First-principles data

Crystal & System & Theory & Remark & Result \\
\hline
bare rutile SnO2(110) & ordered monolayer of the phosphonic acid C6H6F9O3P (R-PO(OH)2 → RPO3H* + H*, R = 1H,1H,2H,2H-perfluorohexyl, H* on a surface anion), 3.11 molecules per nm², 2 per cell & rev-vdW-DF2 & not checked against measurements; sensitive to the slab's thickness; a proton has passed between the heads, so the equation gives their average form & SAM formation energy per molecule vs the unfunctionalized surface and gas-phase precursor (negative if exothermic) -3.59 eV; energy change per unit area on reaction of the gas with the uncoated surface (negative if energy is released) -11.2 eV/nm² \\
bare wurtzite ZnO(10-10) & ordered monolayer of the sulfonic acid C6H6O3S (R-SO3H → RSO3* + H*, R = phenyl, H* on a surface anion), areal density 3.98 nm⁻², 2-molecule supercell & r2SCAN+rVV10 on rev-vdW-DF2 geometries & not checked against measurements & SAM formation energy per molecule vs the unfunctionalized surface and gas-phase precursor (negative if exothermic) -2.97 eV \\
Rh(111) (clean surface) & ordered monolayer of the carboxylic acid C3H6O2 (R-COOH → RCOO* + ½ H2, R = ethyl), areal density 4.6 nm⁻², 2-molecule supercell & r2SCAN+rVV10 on rev-vdW-DF2 geometries & not checked against measurements & SAM formation energy per molecule vs the unfunctionalized surface and gas-phase precursor (negative if exothermic) -1.23 eV; substrate work function before coating 5.25 eV \\
bare Ta(110) & ordered monolayer of the sulfonic acid C4H10O3S (R-SO3H → RSO3* + ½ H2, R = butyl), 5.21 molecules per nm², 2 per cell & rev-vdW-DF2 & not checked against measurements & SAM formation energy per molecule vs the unfunctionalized surface and gas-phase precursor (negative if exothermic) -2.64 eV; energy change per unit area on reaction of the gas with the uncoated surface (negative if energy is released) -13.8 eV/nm²; substrate work function before coating 5.00 eV \\
unfunctionalized RuAl(110) & ordered monolayer of the sulfonic acid C4H10O3S (R-SO3H → RSO3* + ½ H2, R = butyl), areal density 3.19 nm⁻², 2-molecule supercell & rev-vdW-DF2 & not checked against measurements; r2SCAN+rVV10's magnetism here may be an artefact & SAM formation energy per molecule vs the unfunctionalized surface and gas-phase precursor (negative if exothermic) -1.90 eV; energy change per unit area on reaction of the gas with the uncoated surface (negative if energy is released) -6.1 eV/nm²; substrate work function before coating 4.95 eV \\
bare tetragonal SrTiO3(001), SrO-ended & ordered monolayer of the carboxylic acid C9H18O2 (R-COOH → RCOO* + H*, R = octyl, H* on a surface anion), areal density 4.95 nm⁻², 3-molecule supercell & r2SCAN+rVV10 on rev-vdW-DF2 geometries & not checked against measurements & SAM formation energy per molecule vs the unfunctionalized surface and gas-phase precursor (negative if exothermic) -2.75 eV \\
bare Ni(111) & ordered monolayer of the carboxylic acid C7H5F9O2 (R-COOH → RCOO* + ½ H2, R = 1H,1H,2H,2H-perfluorohexyl), 2.4 molecules per nm², 1 per cell & r2SCAN+rVV10 on rev-vdW-DF2 geometries & not checked against measurements & SAM formation energy per molecule vs the unfunctionalized surface and gas-phase precursor (negative if exothermic) -1.65 eV; substrate work function before coating 5.04 eV \\
Pt(111) (clean surface) & ordered monolayer of the phosphonic acid C18H39O3P (R-PO(OH)2 → RPO3* + H2, R = octadecyl), areal density 4.28 nm⁻², 2-molecule supercell & optB88-vdW on rev-vdW-DF2 geometries & not checked against measurements & SAM formation energy per molecule vs the unfunctionalized surface and gas-phase precursor (negative if exothermic) -1.99 eV \\